CuGaCl$_{4}$ [P$\bar{4}$2c] by r2SCAN -> vibrational free energy F$_{vib}$ at T = 50 K 30 meV/atom, vibrational free energy F$_{vib}$ at T = 100 K 24 meV/atom, vibrational free energy F$_{vib}$ at T = 200 K 0.0 meV/atom, vibrational free energy F$_{vib}$ at T = 298 K -34 meV/atom, vibrational free energy F$_{vib}$ at T = 600 K -182 meV/atom, vibrational free energy F$_{vib}$ at T = 1000 K -437 meV/atom
Mg$_{4}$NF$_{5}$ [C2/m] by r2SCAN -> vibrational free energy F$_{vib}$ at T = 50 K 61 meV/atom, vibrational free energy F$_{vib}$ at T = 100 K 60 meV/atom, vibrational free energy F$_{vib}$ at T = 200 K 52 meV/atom, vibrational free energy F$_{vib}$ at T = 298 K 36 meV/atom, vibrational free energy F$_{vib}$ at T = 600 K -49 meV/atom, vibrational free energy F$_{vib}$ at T = 1000 K -219 meV/atom
germanium diphosphide [Pbam] by r²SCAN+rVV10 -> vibrational free energy F$_{vib}$ at T = 50 K 47 meV/atom, vibrational free energy F$_{vib}$ at T = 100 K 45 meV/atom, vibrational free energy F$_{vib}$ at T = 200 K 32 meV/atom, vibrational free energy F$_{vib}$ at T = 298 K 11 meV/atom, vibrational free energy F$_{vib}$ at T = 600 K -96 meV/atom, vibrational free energy F$_{vib}$ at T = 1000 K -294 meV/atom
NbS$_{2}$Br$_{2}$ [C2/m] by r²SCAN+rVV10 -> vibrational free energy F$_{vib}$ at T = 50 K 39 meV/atom, vibrational free energy F$_{vib}$ at T = 100 K 35 meV/atom, vibrational free energy F$_{vib}$ at T = 200 K 17 meV/atom, vibrational free energy F$_{vib}$ at T = 298 K -10 meV/atom, vibrational free energy F$_{vib}$ at T = 600 K -136 meV/atom, vibrational free energy F$_{vib}$ at T = 1000 K -361 meV/atom
Zr$_{6}$Ir$_{7}$Al$_{16}$ [Fm$\bar{3}$m] by r2SCAN -> vibrational free energy F$_{vib}$ at T = 50 K 41 meV/atom, vibrational free energy F$_{vib}$ at T = 100 K 39 meV/atom, vibrational free energy F$_{vib}$ at T = 200 K 24 meV/atom, vibrational free energy F$_{vib}$ at T = 298 K 0.0 meV/atom, vibrational free energy F$_{vib}$ at T = 600 K -115 meV/atom, vibrational free energy F$_{vib}$ at T = 1000 K -326 meV/atom
rhodium phosphate [Imma] by r2SCAN -> vibrational free energy F$_{vib}$ at T = 50 K 95 meV/atom, vibrational free energy F$_{vib}$ at T = 100 K 94 meV/atom, vibrational free energy F$_{vib}$ at T = 200 K 88 meV/atom, vibrational free energy F$_{vib}$ at T = 298 K 77 meV/atom, vibrational free energy F$_{vib}$ at T = 600 K 11 meV/atom, vibrational free energy F$_{vib}$ at T = 1000 K -127 meV/atom
Sm2O2Se [P-3m1] by r2SCAN -> vibrational free energy F$_{vib}$ at T = 50 K 45 meV/atom, vibrational free energy F$_{vib}$ at T = 100 K 42 meV/atom, vibrational free energy F$_{vib}$ at T = 200 K 28 meV/atom, vibrational free energy F$_{vib}$ at T = 298 K 4 meV/atom, vibrational free energy F$_{vib}$ at T = 600 K -109 meV/atom, vibrational free energy F$_{vib}$ at T = 1000 K -317 meV/atom
Y(CN2)F [P21/m] by r2SCAN -> vibrational free energy F$_{vib}$ at T = 50 K 95 meV/atom, vibrational free energy F$_{vib}$ at T = 100 K 94 meV/atom, vibrational free energy F$_{vib}$ at T = 200 K 86 meV/atom, vibrational free energy F$_{vib}$ at T = 298 K 71 meV/atom, vibrational free energy F$_{vib}$ at T = 600 K -8 meV/atom, vibrational free energy F$_{vib}$ at T = 1000 K -163 meV/atom
PtInF$_{6}$ [P$\bar{1}$] by r2SCAN -> vibrational free energy F$_{vib}$ at T = 50 K 49 meV/atom, vibrational free energy F$_{vib}$ at T = 100 K 46 meV/atom, vibrational free energy F$_{vib}$ at T = 200 K 32 meV/atom, vibrational free energy F$_{vib}$ at T = 298 K 9 meV/atom, vibrational free energy F$_{vib}$ at T = 600 K -102 meV/atom, vibrational free energy F$_{vib}$ at T = 1000 K -305 meV/atom
SrScO(AsO$_{4}$) [C2/c] by r2SCAN -> vibrational free energy F$_{vib}$ at T = 50 K 68 meV/atom, vibrational free energy F$_{vib}$ at T = 100 K 66 meV/atom, vibrational free energy F$_{vib}$ at T = 200 K 56 meV/atom, vibrational free energy F$_{vib}$ at T = 298 K 38 meV/atom, vibrational free energy F$_{vib}$ at T = 600 K -51 meV/atom, vibrational free energy F$_{vib}$ at T = 1000 K -225 meV/atom
Sr$_{2}$PdScO$_{6}$ [P2$_{1}$/c] by r2SCAN -> vibrational free energy F$_{vib}$ at T = 50 K 57 meV/atom, vibrational free energy F$_{vib}$ at T = 100 K 55 meV/atom, vibrational free energy F$_{vib}$ at T = 200 K 44 meV/atom, vibrational free energy F$_{vib}$ at T = 298 K 25 meV/atom, vibrational free energy F$_{vib}$ at T = 600 K -73 meV/atom, vibrational free energy F$_{vib}$ at T = 1000 K -258 meV/atom
Hg$_{3}$Te$_{2}$Br$_{2}$ [I2$_{1}$3] by r²SCAN+rVV10 -> vibrational free energy F$_{vib}$ at T = 50 K 11 meV/atom, vibrational free energy F$_{vib}$ at T = 100 K 0.0 meV/atom, vibrational free energy F$_{vib}$ at T = 200 K -39 meV/atom, vibrational free energy F$_{vib}$ at T = 298 K -90 meV/atom, vibrational free energy F$_{vib}$ at T = 600 K -291 meV/atom, vibrational free energy F$_{vib}$ at T = 1000 K -618 meV/atom